Simulation summary

Li3Hg2In3Te8 in P-4, No. 81; r2SCAN meta-GGA; D_calc: 5.482 g cm⁻³; ⟨dNN⟩: 2.782 Å; cell length a: 6.511 Å; lattice parameter c: 12.77 Å; average of the 4 shortest interatomic distances from the Li site: 2.764 Å